At the HSE06 on r2SCAN+rVV10 geometries level, tetragonal (P42/nmc) HfO2 with Ni on 3.12% of the cation sites and compensating vacancies on 1.56% of the O sites (stress-free, one quasi-random Hf31NiO63 cell) (remark: not checked against measurements; the tetragonal cell is distorted, and is tetragonal only on average) shows a computed bandgap energy (counting any defect levels) of 5.16 eV.
At the HSE06 on r2SCAN+rVV10 geometries level, the 4H phase of CdSnO3 (P31c structure at its equilibrium lattice parameters) (remark: not checked against measurements; the 4H hexagonal cell's phonons weren't tested) shows a computed bandgap energy of 2.52 eV.
At the r2SCAN+rVV10 level, wurtzite AlN doped with 20.8% Sc on the cation sites (fully relaxed, single Al38Sc10N48 SQS) (remark: the same calculation in HSE06 missed its lab check) shows a computed bandgap energy (counting any defect levels) of 4.15 eV.
According to HSE06 on r2SCAN+rVV10 geometries, Ca/V co-doped rocksalt AlN with 4.17% Ca and 2.08% V on the cation sites (fully relaxed, single Al45Ca2VN48 SQS) (remark: this method missed its lab check) has a computed bandgap energy (counting any defect levels) of 1.59 eV.
At the HSE06 on r2SCAN+rVV10 geometries level, ZrO2 in the polar orthorhombic Pca2_1 phase ((001) orientation, -1% biaxial strain, uniform P reversal, polar ↔ spacer layer exchange) shows a computed bandgap energy (at the transition state) of 5.88 eV.
According to hybrid DFT (HSE06), tetragonal (P42/nmc) ZrO2 with La on 6.25% of the cation sites and compensating vacancies on 1.56% of the O sites, with the dopants filling adjacent cation planes in turn, normal to the polar phase's c axis (stress-free, Zr30La2O63 cell) (remark: not checked against measurements) has a computed bandgap energy (counting any defect levels) of 5.59 eV.
According to HSE06 on r2SCAN+rVV10 geometries, perovskite SrHfO3 with 2 Y substituting for Hf and 1 O vacancy per 8 formula units (lowest-energy configuration found, zero stress, space group Pm) (remark: not checked against measurements) has a computed bandgap energy of 4.21 eV.
At the r2SCAN+rVV10 level, a parallel bilayer of HfS2 on ZrS2 in AbC AbC stacking (sites lettered from the bottom, anions in capitals, strained to a common lattice) (remark: not checked against measurements) shows a computed bandgap energy of 1.43 eV.
At the DD-PBE0 on r2SCAN+rVV10 geometries level, hafnium-alloyed rutile TiO2 containing 1 Hf in place of Ti per 16 formula units (stress-free, space group Fmmm) (remark: not checked against measurements) shows a computed bandgap energy of 3.06 eV.
According to r2SCAN+rVV10, an antiparallel-stacked PtSe2 bilayer in the AbC AcB configuration (8 GPa out-of-plane compression, bottom-to-top site notation, anions capitalized) (remark: not checked against measurements) has a computed bandgap energy of 0.48 eV.
At the r2SCAN+rVV10 level, HfO2, o-phase, Pbca, antipolar (+2% biaxial strain relative to the polar phase's (101) plane, lowest-energy orientation for this phase) (remark: not checked against measurements) shows a computed bandgap energy of 4.75 eV.
According to HSE06 on r2SCAN+rVV10 geometries, layered hexagonal (held flat) Al0.83Sc0.17N with Gd on 2.08% of the cation sites (stress-free, one quasi-random Al39Sc8GdN48 cell) (remark: this method missed its lab check; 4f levels left out) has a computed bandgap energy (counting any defect levels) of 3.42 eV.
At the DFT (PBEsol) level, m-Hf0.5Zr0.5O2 (space group P21/c) with substitutional Gd at 12.5% and Ti at 6.25% of cation sites plus charge-compensating vacancies at 3.12% of O sites (fully relaxed, single Hf13Zr13Gd4Ti2O62 SQS) (remark: not checked against measurements; 4f levels left out) shows a computed bandgap energy (counting any defect levels) of 2.96 eV.
According to HSE06 on r2SCAN+rVV10 geometries, monoclinic P21/c HfO2 with 6.25% cation-site Al doping and 1.56% of O sites vacant for charge compensation (εxx = εyy = +3% referred to the polar phase's (001) plane, this phase's own lowest-energy orientation, one SQS realization, Hf30Al2O63) (remark: not checked against measurements) has a computed bandgap energy (counting any defect levels) of 5.71 eV.
At the DFT (LDA) level, a rutile TiO2 supercell (16 formula units) with 1 La substituting for Ti and 1 F for O (space group Cm, lowest-energy configuration sampled, fully relaxed at zero pressure) (remark: not checked against measurements; the rutile cell is partly reconstructed; the rutile cell can't hold a distortion that may lower it) shows a computed bandgap energy of 1.91 eV.
At the HSE06 on r2SCAN+rVV10 geometries level, HfO2:Ce (Pca2₁, Ce on 6.25% of cation sites) (+1% biaxially strained (111) film, disorder represented by a single Hf30Ce2O64 SQS, concerted polarization flip along the tetragonal pathway) shows a computed bandgap energy (at the transition state) of 4.18 eV.
According to HSE06 on r2SCAN+rVV10 geometries, aluminum-doped tetragonal Hf0.5Zr0.5O2 (space group P42/nmc) with Al on 12.5% of its cation sites and compensating vacancies on 3.12% of its O sites (εxx = εyy = -2% referred to the polar phase's (111) plane, this phase's own lowest-energy orientation, one SQS realization, Hf14Zr14Al4O62) (remark: not checked against measurements; the tetragonal cell is distorted, and is tetragonal only on average) has a computed bandgap energy (counting any defect levels) of 5.41 eV.
At the hybrid DFT (HSE06) level, monoclinic (P21/c) Hf0.5Zr0.5O2 with Nb on 12.5% of the cation sites and compensating vacancies on 3.12% of the cation sites (stress-free, one quasi-random Zr14Hf13Nb4O64 cell) (remark: not checked against measurements) shows a computed bandgap energy (counting any defect levels) of 4.71 eV.
According to DFT (LDA), monoclinic P21/c Hf0.5Zr0.5O2 with 6.25% cation-site Ga doping and 1.56% of O sites vacant for charge compensation (εxx = εyy = -2% referred to the polar phase's (001) plane, this phase's own lowest-energy orientation, one SQS realization, Hf15Zr15Ga2O63) (remark: not checked against measurements) has a computed bandgap energy (counting any defect levels) of 3.67 eV.
At the HSE06 on r2SCAN+rVV10 geometries level, wurtzite GaN with B on 8.33% of the cation sites ((0001) film at +3% biaxial strain, one quasi-random Ga44B4N48 cell) (remark: this method missed its lab check) shows a computed bandgap energy (counting any defect levels) of 3.11 eV.
At the hybrid DFT (HSE06) level, P21/c ZrO2 with 12.5% Ge on the cation sublattice in a layered arrangement that sequentially fills neighboring cation planes normal to the polar-phase a axis (variable-cell relaxation to zero stress, Zr28Ge4O64 supercell) (remark: not checked against measurements) shows a computed bandgap energy (counting any defect levels) of 4.76 eV.
According to hybrid DFT (HSE06), the tetragonal P42/nmc phase of Hf0.5Zr0.5O2 with Al (6.25% of cation sites) and Ce (3.12% of cation sites), charge-balanced by vacancies on 1.56% of the O sublattice (fully relaxed, single Zr15Hf14Al2CeO63 SQS) (remark: not checked against measurements; the tetragonal cell is distorted, and is tetragonal only on average) has a computed bandgap energy (counting any defect levels) of 4.14 eV.
According to HSE06 on r2SCAN+rVV10 geometries, magnesium-doped Hf0.5Zr0.5O2 in the polar Pca2_1 phase, Mg on 3.12% of cation sites with compensating V_O on 1.56% of O sites (0% biaxially strained (001) film, disorder represented by a single Zr16Hf15MgO63 SQS, concerted polarization flip along the tetragonal pathway) has a computed bandgap energy (at the transition state) of 5.60 eV.
According to r2SCAN+rVV10, zinc blende AlN with Mg on 16.7% of the cation sites and Ti on 16.7% of the cation sites (stress-free, one quasi-random Al32Mg8Ti8N48 cell) (remark: the same calculation in HSE06 missed its lab check) has a computed bandgap energy (counting any defect levels) of 2.15 eV.
At the DD-PBE0 on r2SCAN+rVV10 geometries level, SrTiO3 perovskite (1 In replacing Ti, 1 H interstitial, 8-f.u. cell) (energetically preferred among sampled configurations, mechanically free, P1 structure) (remark: not checked against measurements) shows a computed bandgap energy of 3.68 eV.
According to optB86b-vdW, a bilayer of H-MoSTe (S-Mo-Te from the bottom) on WSe2 in AbA BcB stacking (sites lettered from the bottom, anions in capitals, strained to a common lattice) (remark: not checked against measurements) has a computed bandgap energy of 0.37 eV.
At the DFT (r2SCAN) level, rock salt AlN with Sc on 41.7% of the cation sites (stress-free, one quasi-random Al28Sc20N48 cell) (remark: the same calculation in HSE06 missed its lab check) shows a computed bandgap energy (counting any defect levels) of 1.47 eV.
According to hybrid DFT (HSE06), hexagonal wurtzite AlN with 8.33% anion-site P doping (variable-cell relaxation to zero stress, Al48P4N44 supercell) (remark: this method missed its lab check) has a computed bandgap energy (counting any defect levels) of 4.62 eV.
According to DFT (r2SCAN), wurtzite AlN doped with 8.33% In on the cation sites ((0001) film, εxx = εyy = -2%, single SQS cell (Al44In4N48)) (remark: the same calculation in HSE06 missed its lab check) has a computed bandgap energy (counting any defect levels) of 4.23 eV.
According to HSE06 on r2SCAN+rVV10 geometries, a 5-layer WSe2 slab with the stacking sequence AbA BcB AbA CaC AcA (stacking order: bottom → top, anions: uppercase) (remark: not checked against measurements) has a computed bandgap energy of 1.62 eV.
According to DFT (PBEsol), TiO2 (anatase, 8 f.u.) with Ti partially replaced by 1 Be and 2 Ta (energetically preferred among sampled configurations, mechanically free, P1 structure) (remark: not checked against measurements) has a computed bandgap energy of 2.24 eV.
At the r2SCAN+rVV10 level, an (110)-oriented 180° domain boundary in polar orthorhombic Hf0.5Zr0.5O2, space group Pca2_1 (with the tetragonal pattern kept and the polar layers in register, cations ordered in planes that alternate along a) (remark: not checked against measurements) shows a computed bandgap energy (of a single domain, on the supercell's k-mesh) of 4.62 eV, a computed bandgap energy (with the walls, on the supercell's k-mesh) of 4.60 eV, a valence-band offset relative to a single domain of 0.04 eV and a conduction band offset relative to a single domain of 0.02 eV.